PH* → H* + P* on Al/Co-terminated CoAl(110) / rev-vdW-DF2 (remark: not checked against measurements) / ΔE of reaction with adsorbates at infinite separation -0.71 eV
Al2O3 with an amorphous structure, reaction Al-O + NH3 → Al-NH2 + H-O of one molecule with one Al-O bond, at one 1.82 Å bond picked as typical, with the attacked Al bonded to 5 O, and the leaving O to 3 Al at angles of 118° and 132° to the bond / r2SCAN on r2SCAN+rVV10 geometries (remark: the same calculation in r2SCAN+rVV10 missed its lab check on reaction energies; a learned potential made the glass; other bonds change too; the search is unsure in glasses with a metal; the attacked bond doesn't fully break) / reaction energy relative to the gas-phase molecule and the pristine glass (negative = exothermic) 2.02 eV
the reaction H2O2* + Cl* → OOH* + HCl* on Rh(111) / r2SCAN+rVV10//rev-vdW-DF2 (remark: not checked against measurements; a bond is so stretched that an adsorbate may be little more than its pieces; the slab's lower magnetic state isn't used) / ΔE of reaction with adsorbates at infinite separation 1.48 eV
loss of chlorine to the surface, cyclo[CH(SiCl2)CHCHCHCH]* → cyclo[CH(SiCl)CHCHCHCH]* + Cl*, on Si-terminated C54-TiSi2(111) / RPBE//rev-vdW-DF2 (remark: not checked against measurements) / ΔE of reaction with adsorbates at infinite separation 0.00 eV